DFT results

Formula  Symmetry  System  Theory  Remark  Result
AuCu3Zn4  P4/mmm, No. 123  -  PET-MAD-S 1.6 (machine-learned potential)  -  cell volume per atom 13.3 Å3/atom
CdSnS2  P4/mmm  -  HSE06  doubtful: it includes the strain energy of another functional's geometry  E_form -0.46 eV per atom
As2HfPdSr  I-4m2, No. 119  -  r2SCAN+rVV10  -  cell volume per atom 22.6 Å3/atom
Ir2Sn2Zn  P-3m1, No. 164  -  PBEsol  -  E_form -0.20 eV per atom
Zr3PdZn2  P4mm  -  PBEsol  -  cell volume per atom 18.1 Å3/atom
HfMoSe4  C2/m, No. 12  -  HISS  -  magnetization M 0.33 Bohr magnetons per atom
CuV3  Cmmm, No. 65  under an applied pressure of 5 GPa  PBEsol+DMFT  -  maximum long-time d-shell magnetic moment in the paramagnetic phase 0.213 μ_B; largest instantaneous d-shell moment m_inst 1.903 μ_B; effective mass enhancement 1.250
CdHg2MgSe4  P3m1, No. 156  -  r²SCAN  without LO-TO splitting  highest phonon wavenumber at q = 0 (without LO–TO splitting) 285 cm⁻¹